Formula & Symmetry & Case & Theory & Remark & Result \\
\hline
hcp Al & P63/mmc & - & DFT (LDA) & - & DOS near E$_F$ (about ±0.4 eV) 0.416 states/eV per atom \\
Ni2B & I4/mcm & Ga substituting for B, 12.5% Ga & WC & - & DOS near E$_F$ (about ±0.4 eV) 0.692 states/eV per atom \\
TaMo3S8 & P-6m2 & neutral H interstitial, 36-atom cell & TPSS & - & DOS near E$_F$ (about ±0.4 eV) 0.282 states/eV per atom \\
GeSi$_2$C$_2$Sn & P3m1 & $\mathrm{V_{Sn}}^{0}$ defect, cell size N$_{atoms}$ = 24 & PBE+D3(BJ) & - & DOS near E$_F$ (about ±0.4 eV) 0.227 states/eV per atom \\
Zr2Ta5C7 & P-1 & W substituting for Ta (site 1 of 3), 1 in 10 & DFT-PBE & - & DOS near E$_F$ (about ±0.4 eV) 0.296 states/eV per atom \\
HfVZn6 & P4/mmm & - & DFT (LDA) & - & DOS near E$_F$ (about ±0.4 eV) 0.557 states/eV per atom \\
Ag$_2$Ti$_2$SiGe & Pmn2$_1$ & $\mathrm{Si_{Ag}}^{0}$ defect (next to 2 Ag, 3 Ge, 1 Si and 6 Ti), cell size N$_{atoms}$ = 24 & DFT-r2SCAN & - & DOS near E$_F$ (about ±0.4 eV) 0.592 states/eV per atom \\
hafnium zirconium nitride (Hf$_5$Zr$_2$N$_7$) & Immm & $\mathrm{O_{N}}$ defect (site 3 of 4), x_O = 14.3% & DFT (LDA) & - & DOS near E$_F$ (about ±0.4 eV) 0.311 states/eV per atom \\
osbornite (TiN) & - & $\mathrm{Nb_{Ti}}$ defect, x_Nb = 12.5% & DFT (LDA) & - & DOS near E$_F$ (about ±0.4 eV) 0.410 states/eV per atom \\
MnAl intermetallic & Pm-3m & $\mathrm{Cd_{Al}}$ defect, site fraction 1/16 & DFT-PBEsol & - & DOS near E$_F$ (about ±0.4 eV) 0.905 states/eV per atom; spin polarization near the Fermi level -70.33 %; net spin magnetic moment per cell 30.62 μB; maximum atom-resolved spin moment 1.993 μB \\
PtCuAl$_3$ intermetallic & P3m1 & $\mathrm{Pd_{Pt}}$ defect, (0001)-oriented, in-plane biaxial strain of +2%, 1 of 9 sites doped & DFT-PBE & doubtful & DOS near E$_F$ (about ±0.4 eV) 0.242 states/eV per atom \\
tantalum tungsten molybdenum phosphide (TaWMoP$_3$) & P3m1 & $\mathrm{O_{i}}^{0}$ defect, cell size N$_{atoms}$ = 24 & DFT-PBE & - & DOS near E$_F$ (about ±0.4 eV) 0.396 states/eV per atom \\